With r2SCAN, we obtain for Sn2Sc6B [#225] a Fermi-level density of states of 0.61 per eV per atom. Calculations on ErFe2B2 [I4/mmm] with r2SCAN yield a Fermi-level density of states of 0.29 per eV per atom. Calculations on AlZn3Y2 [#8] with r2SCAN yield a Fermi-level density of states of 0.46 per eV per atom. Calculations on InTa5 [#65] with r2SCAN yield a Fermi-level density of states of 0.87 per eV per atom. With r2SCAN, we obtain for Pd2CoSe2 [#72] a Fermi-level density of states of 0.48 per eV per atom. With r2SCAN, we obtain for Ta3Si2 [P4/mbm] a Fermi-level density of states of 0.57 per eV per atom. Calculations on AuPtPdV [#99] with r2SCAN yield a Fermi-level density of states of 0.80 per eV per atom. Calculations on TlZnGd [#194] with r2SCAN yield a Fermi-level density of states of 0.44 per eV per atom. With r2SCAN, we obtain for AuPd4V [#47] a Fermi-level density of states of 0.59 per eV per atom. With r2SCAN, we obtain for Mn4Co8Ga3Al [R-3m] a Fermi-level density of states of 0.37 per eV per atom. With r2SCAN+U, we obtain for VCrMg6O8 [#123] a Fermi-level density of states of 0.045 per eV per atom. Calculations on Sn2AuSr [#11] with r2SCAN yield a Fermi-level density of states of 0.30 per eV per atom. With r2SCAN, we obtain for FeHf3Si3 [#12] a Fermi-level density of states of 0.41 per eV per atom. With r2SCAN, we obtain for AgGd2 [#139] a Fermi-level density of states of 0.69 per eV per atom. Calculations on Ca2Ga2Sn [Cmmm] with r2SCAN yield a Fermi-level density of states of 0.40 per eV per atom. Calculations on AlPtSi [#216] with r2SCAN yield a Fermi-level density of states of 0.30 per eV per atom. With r2SCAN, we obtain for Ga3PtCa3Si2 [#189] a Fermi-level density of states of 0.28 per eV per atom. With r2SCAN, we obtain for Ir3La2Si5 [#72] a Fermi-level density of states of 0.36 per eV per atom. Calculations on BiGa2As [#160] with r2SCAN+rVV10 yield a Fermi-level density of states of 0.065 per eV per atom. With r2SCAN, we obtain for Pd7HfP2 [#139] a Fermi-level density of states of 0.36 per eV per atom. With r2SCAN, we obtain for Ru2CoMgC [#123] a Fermi-level density of states of 0.70 per eV per atom. Calculations on CoNi15Ge4 [P4/mmm] with r2SCAN yield a Fermi-level density of states of 0.54 per eV per atom. Calculations on SrMg2Pd2 [I4/mmm] with r2SCAN yield a Fermi-level density of states of 0.46 per eV per atom. Calculations on La2AuAl [P21/m] with r2SCAN yield a Fermi-level density of states of 0.66 per eV per atom. Calculations on NiAsS [#14] with r2SCAN yield a Fermi-level density of states of 0.37 per eV per atom. With r2SCAN, we obtain for RhMnCuSe4 [#74] a Fermi-level density of states of 0.36 per eV per atom. With r2SCAN, we obtain for RhMgPr [#62] a Fermi-level density of states of 0.48 per eV per atom. Calculations on Ga4AuPd3La2 [#115] with r2SCAN yield a Fermi-level density of states of 0.63 per eV per atom. Calculations on In2Cr3O8 [C2/m] with r2SCAN+U yield a Fermi-level density of states of 0.32 per eV per atom. Calculations on LaAu2InGa [P4/nmm] with r2SCAN yield a Fermi-level density of states of 0.56 per eV per atom. With r2SCAN, we obtain for Ac2MgGa7 [P-4m2] a Fermi-level density of states of 0.28 per eV per atom. Calculations on FeNi8Si2 [Immm] with r2SCAN yield a Fermi-level density of states of 0.53 per eV per atom.